First-principles data

transition-state theory on r2SCAN+rVV10 run on a-HfO2 with 6.7 F/nm², reaction [C4H9S]* + MoO2Cl2 → Cl* + [C4H9S]MoO2Cl at a full inhibitor layer of butanethiol (bound by BuSH + F* → C4H9S* + HF; 4.2 per nm²), less one molecule per cell,, 1.19 nm² supercell, gas pressure 10 Pa (remark: not checked against measurements; from a constrained structure, not a true saddle; one patch of a glass that a learned potential made; the slab has a lower form; the true top may be higher; with estimated vibrations) finished: Arrhenius activation energy at 400 °C, relative to the adsorbed state = 0.83 eV, log10 of the prefactor of the reaction from the adsorbed state in s⁻¹ at 400 °C = 13.2, log10(k/s⁻¹) from the adsorbed state at 400 °C = 7.0, log10 of the reactive sticking probability at 400 °C = -3.2